r2SCAN run on wurtzite ZnO in P63mc, Cu on Zn's site next to a vacancy of Zn, net spin 4 μB at charge +1 and 3 μB at charge 0 (remark: the spin is unsure; one charge would lose its carrier to a band; from an extrapolated curve; such barriers missed their lab check, and real ones can be far lower) finished: electron capture barrier Eb (classical, CCD, initial charge state q = +1) = 1.45 eV
a mean-field microkinetic model on r²SCAN+rVV10//rev-vdW-DF2 (worse than guessing on published processes) run on thermal ALD of Ti5Si3 on Si/Ti-terminated Ti5Si3(0001) from TiF4, then SiH4, doses: 10 Pa for 2 s then 100 Pa for 10 s, with 5 s purges (remark: this model missed its lab check; some by-products' volatility is assumed; no growth of Ti5Si3, with solid TiH2 favoured; that may be false, as this functional puts deposition too far uphill) finished: net growth per cycle (GPC) of Si at 100 °C = 0.00 atoms/nm², net growth per cycle (GPC) of Ti at 100 °C = 0.00 atoms/nm²
r²SCAN ΔSCF on r²SCAN+rVV10 geometries run on pristine Pd(111), W atom (in C5O5W; bonded to 5 C, and to 2 Pd of the surface) of reacted W(CO)6 (split into C5O5W (on Pd) and CO (on Pd)), surface concentration Γ = 0.95 nm⁻² (remark: its lab check passed, but had no case like this; its calibration, in a metal, may not carry over; other products may be lower; less sure for a transition metal in a compound) finished: W 4f7/2 binding energy (referenced to the Fermi level, calibrated to one measured line) = 31.04 eV
r²SCAN+rVV10 run on hydroxylated α-Al2O3(0001), with 15.3 bridging OH per nm², reaction O-H* + Sn(iPr)(NMe2)3 → O-Sn(iPr)(NMe2)2* + HNMe2 (first ligand exchange), simulation cell of area 1.37 nm² (remark: not checked against measurements) finished: initial-state adsorption energy ΔE_ads (negative if energetically favourable) = -1.31 eV, reaction energy with reactants and products at infinite separation = -1.22 eV, reaction energy ΔE at the best site sampled, with reactants and products at infinite separation = -1.41 eV, net energy change for adsorption plus surface reaction, starting from separated reactants and excluding product desorption = -0.68 eV
RPBE//rev-vdW-DF2 run on reaction SiH3N(CH3)2* → SiH2N(CH3)2* + H* on Si-terminated tetragonal WSi2(112) precovered with 9.6 CO per nm², A = 1.24 nm² (remark: the layer has a lower arrangement that the search missed; the barrier may be far too high, as the path may not begin at the reactant's lowest pose; the saddle has no imaginary mode on a rigid slab; the surface itself rearranges; counts from the reactant's rearranged layer; the search may have missed a lower arrangement of the layer; may include a further rebuilding of the surface; the layer is metastable; any barrier to entering the layer is left out) finished: apparent activation barrier, referenced to the gas-phase reactant = 0.96 eV
r²SCAN+rVV10 run on AlN(10-10) with NH2 and H coadsorbed one per site on all first-layer Al and N atoms respectively, band of the Al-N stretch of NH2 bonded to Al (2 modes per cell) at the reacting site after the step N-H* + Hf(NMe2)4 → N-Hf(NMe2)3* + HNMe2, simulation cell of 0.9 nm² (remark: noisy force constants; the product may have lower forms) finished: intensity-weighted mean harmonic frequency = 740 cm⁻¹, harmonic freq. (deuterated, H → D) = 717 cm⁻¹
PBEsol on HSE06 geometries run on zinc-blende GaAs in F-43m, Ga on As's site next to interstitial H, charge 0, spin 1/2, about Cs symmetry, nucleus: As with 4 Ga at 2.44 to 2.47 Å, 3.95 Å from the atom with the most spin, mean of 2 alike (remark: rough, as it's sensitive to the k-mesh) finished: quadrupole coupling constant e²qQ/h of ⁷⁵As = -7.03 MHz
r2SCAN run on intergranular diffusion of oxygen along the Σ5(310)[001] symmetrical tilt boundary of bcc tantalum (remark: this method missed its lab check) finished: energy of substitutional O relative to the lowest-energy O configuration there = 0.84 eV, interstitial O energy relative to the most stable O site there = 0.00 eV
r2SCAN run on PtAl2 in Fm-3m, Li diffusing by the vacancy mechanism, substitutional on the Al site, paired with V_Al finished: net atomic charge of Li from Bader analysis, lowest-energy state = 0.86 e, μ(Li) in the lowest-energy state = 0 Bohr magnetons, ground-state relaxation volume = -4.1 Å³, nearest lithium-platinum separation in the lowest-energy state = 2.60 Å, nearest lithium-aluminum separation in the lowest-energy state = 2.94 Å
HSE06 on r²SCAN geometries run on amorphous indium gallium zinc oxide with an atomic ratio of In:Ga:Zn = 2:3:1, In atom (bonded to 4 O at 2.02 to 2.08 Å), defect-free, melt-quenched sample 7 (remark: such values missed their lab check, which had only other elements; a learned potential made the glass; the sign means little, as η is near 1) finished: ¹¹⁵In NMR quadrupolar coupling parameter C_Q = -122 MHz
r²SCAN with HSE06 band edges run on zinc-blende ZnS in F-43m, interstitial Mn, with the pure elements as reservoirs (remark: a lower state may be missing; not checked against measurements) finished: defect formation energy with EF halfway between the VBM and CBM = 1.48 eV, preferred defect charge q with the electron chemical potential at mid-gap = 2 e
harmonic transition-state theory on r²SCAN+rVV10//rev-vdW-DF2 run on reaction Al(EtCp)(CH3)* → Al(CH3)* + (EtCp)* on Al/Ir-terminated IrAl(110) (remark: the same calculation in rev-vdW-DF2 missed its lab check on barriers; an adsorbate's ring lies on the surface, and has nearly left its metal) finished: log10 of the forward rate coefficient in s⁻¹ at 200 °C = 8.8, log10 of the forward rate coefficient in s⁻¹ at 300 °C = 9.6, log10 of the forward rate coefficient in s⁻¹ at 400 °C = 10.1
B3LYP-D4/C-PCM run on Ge-Ge bond cleavage by F⁻ in the germanium cluster model Ge(OH)2F-GeH3 in water, associative pathway, 3 additional explicit waters, etchant concentration 1 mol/L (remark: this method missed its lab check; B3LYP-D4 and ωB97M-V disagree, so the saddle may be misplaced; a lower path may exist; ωB97M-V's barriers for Ge and SiGe are far above those from measured etch rates) finished: free energy rise between the two structures that determine the ωB97M-V barrier (25 °C) = 175.0 kJ mol⁻¹
r²SCAN+rVV10 run on antipolar orthorhombic Pbca HfO2 with an uncompensated oxygen-vacancy concentration of 3.12% of O sites, sharing the in-plane lattice of the polar phase's (111) film at 0% biaxial strain, in the orientation where its own energy is lowest, Hf32O62 computational cell finished: cell volume divided by the number of cation sites = 32.82 Å³, average in-plane normal stress, (σ1 + σ2)/2, tension positive = 0.8 GPa
HISS run on bixbyite In2O3, (Hf(In) + V(O)) complex, In site, CN = 6 (O), d_avg = 2.19 Å, M = 1 μB (q = +2), 0 μB (q = +1) (remark: the pair isn't bound at some charges; this method missed its lab check) finished: (2+/1+) CTL above the VBM = 3.00 eV, (2+/1+) CTL below the CBM = 0.55 eV
r2SCAN run on Mo in Im-3m, substitutional Al-S pair (both on Mo sites), 108-site cell, d_pair = 3.07 Å, site-to-site distance 3.15 Å, 4 host neighbors in common (remark: this method missed its lab check on indium's pairs in Cu and Ag; may not be converged with the k-mesh) finished: Eb (positive if bound) = -0.126 eV
HSE06 on r²SCAN+rVV10 geometries run on polar Pca2₁ phase of ZrO2 with 12.5 cat.% Ce, (001) film, -2% biaxial strain, one Zr28Ce4O64 SQS, lowest-barrier unconstrained switching path found, 32 f.u. finished: computed band-gap energy (at the transition state) = 4.0 eV
transition-state theory with Eckart tunneling on CCSD(T)//ωB97X-D3(BJ) run on homogeneous gas-phase protolytic reaction between Ti(CH3)(NH2)Cl2 and NH3 producing Ti(CH3)(NH2)2Cl and HCl (remark: the same calculation in ωB97M-V missed its lab check on rates; its basis overbinds saddles with such heavy atoms, so the barrier is probably too low) finished: log₁₀[k∞(100 °C)/(cm³ molec⁻¹ s⁻¹)] = -23.3, log₁₀[k∞(200 °C)/(cm³ molec⁻¹ s⁻¹)] = -21.2, log₁₀[k∞(300 °C)/(cm³ molec⁻¹ s⁻¹)] = -19.8, log₁₀[k∞(400 °C)/(cm³ molec⁻¹ s⁻¹)] = -18.8
PBEsol run on OH/H-terminated Si(100)-(2×1) (one of each per dimer, all OH on the same side of the dimer row), band of the Si-O stretch of O bonded to Hf and Si (mixed with the symmetric Hf-O stretch of O bonded to Hf and Si; the higher in wavenumber of 2 such; one mode per cell) at the reacting site after the step O-H* + O-HfCl3* → (O)2HfCl2* + HCl (earlier: HfCl4 binds at O-H and loses Cl as HCl), simulation cell of 1.2 nm² (remark: not checked against measurements; the product may have lower forms) finished: IR intensity per cell with the field normal to the surface = 280 km/mol
r2SCAN run on MoC in P-6m2, Mg(i) defect finished: QTAIM atomic charge q(Mg) = 1.53 e, local magnetic moment on Mg = 0 Bohr magnetons, Ω_rel = 14.8 Å³, shortest Mg-C interatomic distance = 1.88 Å, shortest Mg-Mo interatomic distance = 2.32 Å
LAK on r²SCAN geometries run on amorphous In-Ga oxide (In:Ga = 1:2), O atom (bonded to 3 Ga; 2.79 Å from the defect) at an O vacancy holding one H (charge -1; as H on metal; the missing O was bonded to 1 In and 3 Ga; nearest metals Ga at 1.4 Å, Ga at 2.0 Å, Ga at 2.3 Å, In at 3.1 Å and Ga at 3.3 Å) (remark: such values missed their lab check; a learned potential made the glass; metals trap two of the electrons, and in HSE06 such forms are almost never as stable as charge +1) finished: ¹⁷O quadrupolar coupling constant C_Q = -4.74 MHz
TASK on r²SCAN geometries run on heavily Mg-doped Si3Ge (P-4m2) with 6.25% substitution on the Ge sublattice (7.5×10²⁰ cm⁻³), ordered alloy supercell, periodic charge-neutral doping, pristine r2SCAN lattice constants, SOC not included (remark: not checked against measurements; its carriers are neither clearly free nor bound; the valence band edge is ill-defined) finished: computed mean height above the valence band edge of the impurity band in the forbidden gap = 0.09 eV, computed onset of the in-gap impurity band (VBM set to zero) = -0.18 eV, computed high-energy edge of the impurity band in the forbidden gap, measured from the top of the valence band = 0.30 eV, fractional occupancy f of the in-gap impurity band = 26 %, dopant (Mg) contribution to the in-gap defect band = 4 %, in-gap IB weight on the NN atoms of Mg = 28 %
HSE06 + transition-state theory with a kT/h prefactor run on O vacancy near the amorphous SiO2/β-Ga2O3(-201) interface, 5.1 Å into the amorphous SiO2 from interface 1, total charge 0, reaction: Si-Si + H2O → Si-OH + H-Si (remark: one path at one site in one model; an end point may not be fully relaxed; not checked against measurements) finished: log10 of the ZPE-corrected forward rate constant in s⁻¹ at 125 °C = -1.1, log10 of the ZPE-corrected forward rate constant in s⁻¹ at 400 °C = 4.8, base-10 logarithm of the reverse rate constant (s⁻¹) including zero-point energy at 125 °C = -18.5, base-10 logarithm of the reverse rate constant (s⁻¹) including zero-point energy at 400 °C = -5.5
a mean-field microkinetic model on optB88-vdW//rev-vdW-DF2 (worse than guessing on published processes) run on thermal HfSi ALD on Si-terminated HfSi(210) (b < c < a) using a HfI4/SiH3Cl pulse sequence, doses: 10 Pa for 2 s then 100 Pa for 10 s, with 5 s purges (remark: this model missed its lab check; some by-products' volatility is assumed; no growth of HfSi; that may be false, as this functional puts deposition too far uphill) finished: net growth per cycle (GPC) of Hf at 400 °C = 0.00 atoms/nm², net growth per cycle (GPC) of Si at 400 °C = 0.00 atoms/nm²